Zn2SSe (P3m1, No. 156) / DFT (LDA) (remark: doubtful: it includes the strain energy of another functional's geometry) / formation energy per atom: -0.76 eV/atom
NaLiSe2 (P3m1, No. 156) / PBE+D3(BJ) (remark: doubtful: it includes the strain energy of another functional's geometry) / formation energy per atom: -0.85 eV/atom
WMoTe4 (Pmn21), sheet, 1 layer / r2SCAN+SOC (remark: doubtful: it includes the strain energy of another functional's geometry) / formation energy per atom: -0.17 eV/atom
Ta4Cr3WN8 (P-6m2, No. 187) / PET-OMat-S (machine-learned potential) / formation energy per atom: -0.76 eV/atom
CsKNaAlH6 (F-43m, No. 216) / DFT-r2SCAN / formation energy per atom: -0.32 eV/atom
HfZrNb2O8 (Pm, No. 6) / MACE-MPA-0 (machine-learned potential) / formation energy per atom: -3.03 eV/atom
AlIn3P2As2 (Fmm2, No. 42) / AM05 (remark: doubtful: it includes the strain energy of another functional's geometry) / formation energy per atom: -0.26 eV/atom
CsK3Ag4Ti2Te8 (Amm2, No. 38) / PET-OMat-S+D3(BJ) (machine-learned potential) / formation energy per atom: -0.66 eV/atom
Mg2ZnO3 (Immm) / DFT-r2SCAN / formation energy per atom: -2.50 eV/atom
PdPtGeSi (Pm, No. 6) / DFT-PBE / formation energy per atom: -0.53 eV/atom
BePdF6 (R-3) / SevenNet-0 (machine-learned potential) / formation energy per atom: -1.84 eV/atom
In4Al3GaS4Se4 (Pm, No. 6) / r2SCAN+D4 (remark: doubtful: it includes the strain energy of another functional's geometry) / formation energy per atom: -0.76 eV/atom
Sr2Br3I (P-6m2, No. 187) / PET-OMAD-S (machine-learned potential) / formation energy per atom: -1.97 eV/atom
OsRu3P8 (C2/m, No. 12) / DFT-PBE (remark: doubtful: it includes the strain energy of another functional's geometry) / formation energy per atom: -0.60 eV/atom
K6BiSbS8 (Cm) / PBE+D3 (remark: doubtful) / formation energy per atom: -0.94 eV/atom
BiTeI (P3m1, No. 156), atomically thin sheet, 1L / PBE+D3(BJ) / formation energy per atom: -0.40 eV/atom